{"compound": "PbSnGe2Se4", "space_group": "P4/mmm, No. 123", "method": "optB88-vdW", "remark": "doubtful: the cell and its end members may not have kept one structure", "energy of mixing from SnPb3Se4 and SnGe3Se4 in the Pm-3m structure [meV/atom]": 30.68}
{"compound": "Pb2SnGeSe4", "space_group": "P4/mmm, No. 123", "method": "MACE-MPA-0 (machine-learned potential)", "remark": "doubtful: the cell and its end members may not have kept one structure", "energy of mixing from SnPb3Se4 and SnGe3Se4 in the Pm-3m structure [meV/atom]": 34.74}